Calculated properties

r2SCAN run on ordered InP0.2As0.2Sb0.6 [#44] finished: average volume per atom = 31.8 Å3/atom
PBEsol run on Li3AgBi4Zr2O8Se4 [C222] finished: average volume per atom = 15.5 Å3/atom
PBEsol run on Co2Pt3 [#69] (remark: doubtful: it relaxed to a cell whose proportions differ from the given one's by over 8%) finished: average volume per atom = 13.4 Å3/atom
SevenNet-l3i5 (machine-learned potential) run on Pt2Co5Al7 [P2/m] finished: average volume per atom = 12.5 Å3/atom
PBEsol run on Y4BiTe2S [#74] finished: average volume per atom = 26.9 Å3/atom
MACE-MPA-0 (machine-learned potential) run on VFe2Pd6 [#69] finished: average volume per atom = 14.5 Å3/atom
AM05 run on Li3Ca3Zn5Sn [#44] finished: average volume per atom = 20.1 Å3/atom
PBEsol run on Sc3Pd2Al3Ga [#174] finished: average volume per atom = 17.4 Å3/atom
HSE06 run on MgHgZn2Te4 [P3m1] finished: average volume per atom = 31.8 Å3/atom
r2SCAN run on WMoCrC3 [#156] finished: average volume per atom = 9.7 Å3/atom
HSE06 run on Al6P5As [#5] finished: average volume per atom = 20.9 Å3/atom
PBEsol run on CdZn5Se4TeS [P3] finished: average volume per atom = 23.6 Å3/atom